Task: estimate the r2SCAN+rVV10 result for NH3 adsorbed on amorphous InGaZnO4 with 6.9 OH per nm² (coverage 0.86 per nm², intact) (remark: one small patch, and a learned potential made the glass; the surface is metastable, as it has a lower form).
Answer: shortest N-Ga bond length between adsorbate and surface 2.12 Å, shortest H-bond distance r(H···O), adsorbate N-H donor 1.87 Å and maximum change in N–H bond length upon adsorption 0.014 Å

Task: estimate the PBEsol ΔSCF on r2SCAN+rVV10 geometries result for a C atom (in C8H13Pt; bonded to 3 H and C) of the adsorbed product of the step Pt(MeCp)Me3 → Pt(MeCp)Me2* + Me* on bare Ir(111) (coverage 0.98 per nm²) (remark: its lab check passed, but had no case like this; the product may have lower forms).
Answer: binding energy E_b of the carbon 1s level with respect to the Fermi energy after calibration to one experimental line 284.34 eV